First-principles data

DFT-HSE06 run on TlTaO3 (No. 221) finished: calculated Eg (direct) = 1.45 eV
r2SCAN+rVV10 run on Zn2BeTe3 (Imm2) finished: magnetic moment per atom = 0.00 μ_B/atom
DFT-r2SCAN run on Be8BCl3F16 (No. 175) finished: formation enthalpy = -3.14 eV per atom
r2SCAN+rVV10 run on ordered SnSb0.5As0.5 (No. 166) finished: density = 6.76 g/cm^3, E_coh per atom = 3.16 eV per atom, total DOS at the Fermi energy = 0.43 per eV per atom
RPA, on RPBE's structures run on ReIrAl3 (No. 141), (001) surface plane, sites: 2 finished: adsorption energy of CO in the random phase approximation = -0.42 eV
the study of adsorption in HSE06 (starting from r2SCAN's structures) run on Mg4Zn7Al10 (No. 147), (0001) surface plane finished: Cl adsorption energy (HSE06) = -1.17 eV, HSE06 adsorption energy of OH = -0.70 eV, difference in adsorption energy (Cl minus OH) at the HSE06 level = -0.47 eV
DFT-r2SCAN run on LuPdIn (No. 189) finished: V/N = 20.7 Å³/atom
DFT-PBEsol run on CeZr3C2N2 (No. 11) finished: formation enthalpy = -1.34 eV per atom